| crystal | symmetry | system | theory | remark | result |
|---|---|---|---|---|---|
| gold (111) surface, bare before adsorption, with 13.7 × 10¹⁴ O atoms/cm² adsorbed | - | reaction H2O(g) → O(surface) + H2(g), 0.87 nm² cell | r2SCAN+rVV10 | this method missed its lab check; a rebuilt layer, which a real surface needn't reach | mean energy of reaction for building up this coverage from zero 2.35 eV |
| γ-InSe (R3m) doped with As on 2% of the Se sites (3.4×10²⁰ cm⁻³) | - | bulk layered crystal, periodic array of neutral dopants, site beside 3 In (in its layer's lower half, along z), at the undoped r2SCAN+rVV10 lattice, site symmetry 3m, no spin-orbit coupling | r2SCAN on r2SCAN+rVV10 geometries | not checked against measurements; another form is close in energy, and other methods may prefer it | M_rms·V_cell for dopant scattering of holes (q = 0.62 Å⁻¹, states 0.27 eV from E_v) 240 eV Å³ |
| amorphous ternary oxide containing indium and gallium in a mole ratio of 2 to 1 | - | In atom (bonded to 5 O; 3.33 Å from the defect) at an O vacancy (charge +2; the missing O was bonded to 3 In; nearest metals In at 2.3 Å, In at 2.6 Å, Ga at 2.9 Å, In at 3.3 Å and Ga at 3.4 Å) | LAK on r2SCAN geometries | such values missed their lab check, which had only other elements; a learned potential made the glass | indium-115 quadrupolar coupling C_Q 241 MHz |
| SiH3N(CH3)2* → N(CH3)2* + SiH3* on NiSi2(111) with Si termination and a CH2CHCH2 precoverage of 5.2 per nm² | - | 1.15 nm² cell | r2SCAN+rVV10//rev-vdW-DF2 | the same calculation in rev-vdW-DF2 missed its lab check on clean surfaces' barriers; the layer has a lower arrangement that the search missed; the barrier may be too high, as the path starts above the reactants' lowest state; the surface itself rearranges; the search may have missed a lower arrangement of the layer; the path may rise further; only an estimate, as no saddle converged | energy of the activated complex relative to the reactant in the gas phase 2.02 eV |
| amorphous ternary oxide containing gallium and zinc in a mole ratio of 1 to 5 | - | Zn atom (bonded to 3 O and 1 H; to 4 O without the defect; 1.81 Å from the defect) at an O vacancy holding two H (charge 0; as two H on metals; the missing O was bonded to 2 Ga and 1 Zn; nearest metals Ga at 1.8 Å, Zn at 2.0 Å, Ga at 2.8 Å, Zn at 3.2 Å and Zn at 3.3 Å) | HSE06 on r2SCAN geometries | such values missed their lab check; a learned potential made the glass; includes a lasting rearrangement of the glass | nuclear quadrupole coupling constant C_Q of ⁶⁷Zn 22.2 MHz |
| hexagonal La2O3 | P-3m1 | N on O's site next to interstitial H, charge -1, spin 1/2, on the O site with 6 La at a mean 2.73 Å, about C3v symmetry, nucleus: La with 7 O at 2.30 to 2.78 Å, 4.6 Å from the atom with the most spin, mean of 3 alike | DD-PBE0 on HSE06 geometries | hardly checked against measurements for such a metal; this charge is never the stable one; the orbital term is left out, and may be large; the isotropic part lacks core polarization | A_iso(¹³⁹La) 16.8 MHz; lanthanum-139 axial hyperfine parameter b (with A∥ = a + 2b) -0.30 MHz |
| surface obtained by adding 10.7 H atoms per nm² to bare Mo(110) | - | recoil ejection of MoH from the surface, kick along the outward normal to the group MoH as a whole with ligands that it shared with its neighbours, which has 10 Mo-Mo, 2 Mo-H and 2 H-Mo bonds to the surface and whose Mo lies 1.06 Å below the highest atom, 0.84 nm² cell at 0 K, one trajectory after a recoil of 8.915 eV, the departing fragment being the kicked atoms with any ligands that hung on them, less any that have broken away | r2SCAN molecular dynamics | - | local magnetic moment of the ejected fragment (atomic spheres) at 13.89 fs 0.00 Bohr magnetons; local magnetic moment of the ejected fragment (atomic spheres) at 27.09 fs 2.12 Bohr magnetons; local magnetic moment of the ejected fragment (atomic spheres) at 40.98 fs 2.76 Bohr magnetons; local magnetic moment of the ejected fragment (atomic spheres) at 57.6 fs 3.53 Bohr magnetons; local magnetic moment of the ejected fragment (atomic spheres) at 77.4 fs 3.94 Bohr magnetons; local magnetic moment of the ejected fragment (atomic spheres) at 101.6 fs 4.31 Bohr magnetons |
| ordered Hf0.5Zr0.5O2 | Pc | defect pair of a substitutional N impurity at the O site and a substitutional N impurity at the O site, polar orthorhombic phase, Hf and Zr in alternate (001) planes, charge +3, at a 3-fold site of O and a 4-fold site of O, C1 symmetry | r2SCAN | - | d(N–N) at the defect 1.171 Å; total spin magnetic moment 1 Bohr magnetons |
| amorphous ternary oxide containing gallium and zinc in a mole ratio of 5 to 1 | - | O atom (bonded to 2 Ga and 1 Zn; 2.57 Å from the defect) at an O vacancy with two H 2.7 and 4.2 Å away (charge +2; as one H on metal and a hydroxyl; the missing O was bonded to 3 Ga; the metals nearest to the vacant site are Ga at 2.0 Å, Ga at 2.1 Å, Ga at 2.4 Å, Ga at 2.8 Å and Ga at 3.4 Å) | r2SCAN | not checked against measurements; a learned potential made the glass; without the cell's charged background, about 0.2 eV higher per unit of positive charge; with the core hole its sign may differ | initial-state O 1s binding energy relative to the average for oxygen in the defect-free film -0.03 eV; O 1s binding energy shift without final-state effects, relative to the same atom in the absence of the defect -0.10 eV |
| 4H-silicon carbide | - | defect pair of a substitutional Ga impurity at the Si site and a C self-interstitial, in its lowest form at each charge | DD-r2SCAN | not checked against measurements | relaxation volume for q = -1, E_F at the VBM 15.1 Å3; relaxation volume in charge state -1 with the Fermi level at the conduction band minimum 14.6 Å3; ∂E^f/∂ε_biax, (001) plane, tensile ε > 0, q = -1, E_F = VBM -404 meV/%; strain derivative of the defect formation energy for uniaxial stress along [100] (tensile strain positive), charge state -1, E_F at the VBM, minimum over defect orientations -268 meV/%; max ∂E_form/∂ε for [100] uniaxial stress, tension positive, maximum taken over orientations, charge state q = -1, ε_F = VBM -108 meV/% |
| zero-bias junction of FE ZrO2(001) (Pca2_1) with Ti-terminated TiN(111) on both sides | - | 8 cation planes thick, rock-salt TiN strained to fit the film, abrupt single-domain model, polarization counted from cubic fluorite, with 1 O removed for each outermost cation at its top interface, polarized away from the top interface | PBEsol on r2SCAN+rVV10 geometries | the same calculation in HSE06 missed its lab check; a band edge is near the Fermi level in r2SCAN+rVV10, so carriers may spill into the film; electrons in the film probably pin an interface's barrier | conduction-band offset from the electrode Fermi level (P away from the interface) 0.93 eV; φ_Bn at the interface where P points from the film into the electrode 0.27 eV; p-type SBH (polarization away from the interface) 2.94 eV; hole SBH at the interface on the head side of the polarization vector 3.61 eV |
| bare a-InGaZnO4 surface | - | N atom (in C4H12HfN2; bonded to 2 C and Hf) of the adsorbed product of the step Hf(NMe2)3* → Hf(NMe2)2* + NMe2* (earlier: Hf(NMe2)4 dissociates at its bond to NMe2), coverage 0.86 per nm² | r2SCAN ΔSCF on r2SCAN+rVV10 geometries | its lab check passed, but had no case like this; one small patch, and a learned potential made the glass; the product may have lower forms | N 1s binding energy (referenced to the vacuum level of the adsorbate-free surface, calibrated to one measured line) 403.09 eV |
| beta-silicon nitride | - | defect pair of a substitutional Ge impurity at the Si site and a N vacancy, in its lowest form at each charge | HSE06 | not checked against measurements | V_rel (q = 0) 1.1 Å3 |
| silicon | - | substitutional Ba, charge +1, 1 unpaired electron, Ba relaxed off the site | r2SCAN + T-matrix | not checked against measurements; leaves out scattering by the defect's spin or reorientation; rough, as an atom is too loosely held to be harmonic | lowest resonant phonon-scattering frequency, sharp or broad, from the scattering phase shifts 0.65 THz |
| short-circuited TiN(001)/PbZr0.5Ti0.5O3(001)/TiN(001) heterostructure with PbZr0.5Ti0.5O3 in the tetragonal P4mm phase | - | 17 cation planes thick, ending in PbO, ordered alloy, rock-salt TiN strained to fit the film, abrupt single-domain model | RPBE on r2SCAN+rVV10 geometries | the same calculation in r2SCAN+rVV10 missed its lab check; the electrode is strained by up to 5.5%; sensitive to spin; a band edge is near the Fermi level in r2SCAN+rVV10, so carriers may spill into the film; electrons in the film probably pin an interface's barrier; includes any change in the interface's bonding | electron barrier change ΔΦ_n upon polarization switching (away from the electrode minus toward it) -0.43 eV |
| freestanding (111) membrane of 5 cation layers taken from the rhombohedral R3 polymorph of HfO2 | - | indexed on a 5.1 × 5.1 × 5.1 Å cell, with 2 × (O replaced by NH) on each face per 44 Å² cell, faces named by its polarization as cut | one-shot HSE06 on r2SCAN+rVV10 orbitals and geometries | not checked against measurements; the film left that phase as it relaxed, and what it became depends on the search; rough, as the bare film leaves this phase | energy per O-to-NH exchange on the clean film by reaction with NH3 and loss of H2O (products minus reactants) 1.024 eV |